WC gives Ni5Pd [P4/mmm] (spins ferromagnetic) a net magnetization of 0.6 μB/atom.
HSE06 predicts that Rh2CoAl3 [P4/mmm] has a net magnetization of 0.1 μB/atom.